First-principles data

Within r²SCAN, a neutral Ni-on-As antisite defect (NiAs) in NiZr₂AsP [P6₃/mmc] (pure-element reservoirs, 30-atom supercell) is found to have a ΔE_f of 3.00 eV.